Calculated properties

the F_O defect in a-In-Zn-O (In/Zn = 1/2) was studied in HSE06 (remark: a learned potential made the glass; not checked against measurements; some of the neutral vacancies are shallow in r2SCAN, and may ionise in a larger cell), where its standard deviation over sites of the Fermi level, counted upwards from the conduction band minimum, at which the ion takes two electrons and parts into a neutral O vacancy and a distant ion (charge +1) equals 0.24 eV.
the F_O defect in a-In-Ga-O (In/Ga = 1/2) was studied in HSE06 (remark: a learned potential made the glass; not checked against measurements), where its standard deviation over sites of the Fermi level, counted upwards from the conduction band minimum, at which the ion takes two electrons and parts into a neutral O vacancy and a distant ion (charge +1) equals 0.27 eV.
the Cl_O defect in a-In-Zn-O (In/Zn = 1/3) was studied in HSE06 (remark: a learned potential made the glass; not checked against measurements; some of the neutral vacancies are shallow in r2SCAN, and may ionise in a larger cell), where its standard deviation over sites of the Fermi level, counted upwards from the conduction band minimum, at which the ion takes two electrons and parts into a neutral O vacancy and a distant ion (charge +1) equals 0.29 eV.
Within HSE06 (relaxed in HSE06), the F_O defect in amorphous Ga₂O₃ (remark: a learned potential made the glass; not checked against measurements) is found to have a standard deviation over sites of the Fermi level, counted upwards from the conduction band minimum, at which the ion takes two electrons and parts into a neutral O vacancy and a distant ion (charge +1) of 0.22 eV.
F on O's site in amorphous In-Zn oxide (In:Zn = 2:1) was studied in HSE06 (remark: a learned potential made the glass; not checked against measurements; the sites that gave a value needn't be typical; some of the neutral vacancies are shallow in r2SCAN, and may ionise in a larger cell), where its standard deviation over sites of the Fermi level, counted upwards from the conduction band minimum, at which the ion takes two electrons and parts into a neutral O vacancy and a distant ion (charge +1) equals 0.27 eV.